DFT results

crystal  symmetry  theory  result
CuAl3P2Se2  P-4m2  r2SCAN  lowest optical phonon at the zone centre (negative if imaginary) 64.77 cm⁻¹
Ni4MnCu3  Fmm2  r2SCAN+rVV10  density of states within about 0.4 eV of the Fermi level 0.756 states/eV per atom; spin polarisation near the Fermi level -55.92 %; largest spin moment on one atom 3.768 μB